Crystal; Case; Method; r(Ge–Cl) (newly formed bond, product) [angstrom]
Ge(100)-(2×1), with one H on each dimer atom; etch step (*Ge)2(*GeH)Ge• + CCl4(g) → (*Ge)2(*GeH)GeCl + CCl3(g) (the dangling bond taking Cl from CCl4), 1.28 nm² cell; r2SCAN+rVV10; 2.19